DFT results

formula	symmetry	case	method	remark	result
ScTaP	P4/nmm	-	DFT-r2SCAN	-	D(E) averaged from about 0.2 eV below to about 0.2 eV above EF 0.458 states/eV per atom; directionally averaged bare plasma frequency 4.015 eV; unscreened plasma energy in the basal plane 4.468 eV; Drude plasma frequency for light polarized along c 2.905 eV; ⟨ρλ⟩ (orientational average) 16.39 10⁻¹⁶ Ω m²; basal-plane resistivity scaling figure of merit (ρ0λ) 13.53 10⁻¹⁶ Ω m²
TiRh4Al3	P4/mmm	-	HSEsol	-	D(E) averaged from about 0.2 eV below to about 0.2 eV above EF 0.334 states/eV per atom
BaCu4As2	Cmmm	at 15 GPa	DFT-r2SCAN	-	D(E) averaged from about 0.2 eV below to about 0.2 eV above EF 0.336 states/eV per atom
MgAu2ZnSn	P3m1	-	AM05	doubtful	D(E) averaged from about 0.2 eV below to about 0.2 eV above EF 0.265 states/eV per atom
SnSi2	Imma	-0.75% equibiaxial strain in (001)	DFT-PBEsol	-	D(E) averaged from about 0.2 eV below to about 0.2 eV above EF 0.157 states/eV per atom; energy relative to the unstrained structure 1.014 meV/atom; mean biaxial stress (tension positive) -0.737 GPa
VCo3Si4	R3	-	DFT-PBEsol	-	D(E) averaged from about 0.2 eV below to about 0.2 eV above EF 0.917 states/eV per atom; Voigt–Reuss–Hill shear modulus 94.11 GPa; VRH-averaged elastic modulus E 245.4 GPa; elastic stiffness coefficient c11 332.0 GPa; elastic stiffness coefficient c12 122.1 GPa; elastic stiffness coefficient c13 161.7 GPa
FePdPt2	P4/mmm	+1.5% [110] uniaxial strain, lateral dimensions fixed	DFT-PBEsol	-	D(E) averaged from about 0.2 eV below to about 0.2 eV above EF 1.066 states/eV per atom; average band velocity magnitude at EF 2.809 10⁵ m/s; largest single-site spin moment (m_max) 3.277 μB; energy relative to the unstrained structure 3.765 meV/atom; σ (uniaxial, tension positive) 5.441 GPa
MgPt2Al	P4/mmm	on the lattice of MgAu2Al	DFT-HSE06	-	D(E) averaged from about 0.2 eV below to about 0.2 eV above EF 0.371 states/eV per atom; average band velocity magnitude at EF 8.942 10⁵ m/s
Ga2C	P63/mmc	on the lattice of Al2C	DFT-PBEsol	-	D(E) averaged from about 0.2 eV below to about 0.2 eV above EF 0.111 states/eV per atom
Ta2Se	P4/nmm	+3% biaxial strain in the (001) plane	HSE06+D3(BJ)	-	D(E) averaged from about 0.2 eV below to about 0.2 eV above EF 0.417 states/eV per atom; energy relative to the unstrained structure 40.36 meV/atom; mean biaxial stress (tension positive) 11.71 GPa
TaTi3C2Si2	Pmm2	-	DFT-r2SCAN	-	D(E) averaged from about 0.2 eV below to about 0.2 eV above EF 0.537 states/eV per atom
V2CSn MAX phase	P63/mmc	-	HISS	-	D(E) averaged from about 0.2 eV below to about 0.2 eV above EF 0.341 states/eV per atom; Voigt–Reuss–Hill shear modulus 78.28 GPa; VRH-averaged elastic modulus E 193.7 GPa; elastic stiffness coefficient c11 205.5 GPa; elastic stiffness coefficient c12 95.69 GPa; elastic stiffness coefficient c13 55.49 GPa
Mo3Ni2	C2/m	-	DFT-HSE06	-	D(E) averaged from about 0.2 eV below to about 0.2 eV above EF 0.382 states/eV per atom
Hf2GaSb3	P-4m2	on the lattice of Hf2SnSb3	mBEEF	-	D(E) averaged from about 0.2 eV below to about 0.2 eV above EF 0.438 states/eV per atom
Ba3PtAu2As3	R32	-	r2SCAN+rVV10	-	D(E) averaged from about 0.2 eV below to about 0.2 eV above EF 0.189 states/eV per atom
Mg2PtCu	I4/mmm	at the lattice parameters of Mg2PtPd	DFT-HSE06	-	D(E) averaged from about 0.2 eV below to about 0.2 eV above EF 0.276 states/eV per atom; average band velocity magnitude at EF 11.66 10⁵ m/s